Task: estimate the DFT-PBE result for tetragonal HgRu2Si (space group #123) (uniaxial strain ε = -1.2% along [110]).
Answer: density of states within about 0.2 eV of the Fermi level 1.070 states/eV per atom and mean Fermi velocity 3.160 10⁵ m/s

Q: What does DFT (r2SCAN) give for tetragonal Cs2SiBrI5 (space group #107)?
A: The volume is 42 Å³/atom.

Q: What does DFT-PBE give for a 2D sheet of NiO?
A: The work function is 5.0 eV.

Task: estimate the SevenNet-0 (machine-learned potential) result for monoclinic Ni2AuPtSi4 (space group #6).
Answer: formation energy -0.4 eV/atom

Task: estimate the AM05 result for Sn3Ge2 (space group P4/mbm) (+1% uniaxial strain along [110], other dimensions held).
Answer: density of states within about 0.2 eV of the Fermi level 0.473 states/eV per atom

Q: What does Stillinger-Weber (force field) give for cubic ordered Zn0.25Cd0.75S (space group #215) (ordered P-42m structure)?
A: The energy relative to the P-43m order is 0.000 meV/atom.

Q: What does MACE-MPA-0+D3(BJ) (machine-learned potential) give for TiSi2O6 (space group C222)?
A: The volume is 16 Å³/atom.

Q: What does DFT-PBE give for L12 GaPt3 (+4.5% [001] uniaxial strain, lateral dimensions fixed)?
A: The mean distance to the nearest neighbour is 2.785 Å, the shortest distance from Ga to its first shell of neighbours is 2.785 Å and the longest distance from Ga to its first shell of neighbours is 2.849 Å.

Q: What does DFT (r2SCAN) give for tetragonal VGaMg2P4 (space group #82) (+1% biaxial strain parallel to (100))?
A: The energy relative to the unstrained cell is 1.026 meV/atom and the mean in-plane stress, positive in tension is 0.742 GPa.

Q: What does DFT-PBEsol give for antiperovskite InNi3N (remark: doubtful)?
A: The density of states at the Fermi level is 0.386 states/eV per atom.

Task: estimate the DFT-PBEsol result for MnGeN2 (space group P3m1) (-2% biaxial strain in the (0001) plane) (remark: not the ground state).
Answer: net magnetic moment 0.5 μB/atom

Task: estimate the DFT-PBE result for hexagonal Ni2La2I (space group #187) (-1.5% biaxial strain parallel to (11-20)).
Answer: volume 26 Å³/atom

Task: estimate the DFT-PBE result for tetragonal FeCo2CSn (space group #123) (shear strain of +3.38% between the [001] and [110] directions).
Answer: density of states within about 0.2 eV of the Fermi level 0.691 states/eV per atom, spin polarisation near the Fermi level 3.93 %, largest spin moment on one atom 1.287 μB, energy relative to the unstrained cell 2.976 meV/atom and shear stress 2.326 GPa

Task: estimate the LDA (VWN) result for rock-salt YAs.
Answer: density of states within about 0.2 eV of the Fermi level 0.117 states/eV per atom, Drude plasma energy (mean over directions) 2.530 eV and resistivity times mean free path, ρλ (mean over directions) 55.65 10⁻¹⁶ Ω m²

Q: What does r2SCAN+rVV10 give for CuSnO2 (space group P4mm) (remark: doubtful: it relaxed to a cell whose proportions differ from the given one's by over 8%)?
A: The volume is 16 Å³/atom.

Q: What does PET-OMAD-S (machine-learned potential) give for orthorhombic MoTi (space group #65) (shear strain of +1.12% between the [100] and [010] directions)?
A: The lowest optical phonon at the zone centre (negative if imaginary) is 177.0 cm⁻¹.

Task: estimate the DFT-PBEsol result for BiSb (space group Fm-3m).
Answer: formation energy 0.0 eV/atom

Q: What does DFT (r2SCAN) give for orthorhombic RhNb (space group #51) (shear strain of +3% between the [010] and [100] directions)?
A: The theoretical band gap is 0.0 eV.
Measurements on unstrained RhNb (B19, Pmma) find a band gap of 0 eV (a metal, no gap).

Q: What does SevenNet-l3i5 (machine-learned potential) give for hexagonal SnGaMn6 (space group #187)?
A: The formation energy is 0.1 eV/atom.

Q: What does PW91 give for rhombohedral CoTiGe2Si2 (space group #160)?
A: The formation energy is -0.2 eV/atom.

Q: What does r2SCAN+rVV10 give for ZrTe2 (space group P-3m1) (+2% biaxial strain in the (0001) plane, other dimensions held)?
A: The theoretical band gap is 0.0 eV.

Q: What does SevenNet-0 (machine-learned potential) give for rhombohedral Hf3TiC3N (space group #160)?
A: The shear modulus (Hill average) is 131.6 GPa, the Young's modulus (Hill average) is 336.7 GPa, the elastic constant C11 is 433.4 GPa, the elastic constant C12 is 168.2 GPa, the elastic constant C13 is 175.3 GPa and the elastic constant C33 is 391.0 GPa.

Task: estimate the PBE+U result for Na2V2CrO7 (space group P-421m).
Answer: formation energy -2.3 eV/atom

Q: What does DFT-PBE give for HfZr3O8 (space group Amm2) (-4.5% uniaxial strain along [001], other dimensions held)?
A: The mean distance to the nearest neighbour is 2.089 Å, the shortest distance from Hf to its first shell of neighbours is 2.081 Å and the longest distance from Hf to its first shell of neighbours is 2.082 Å.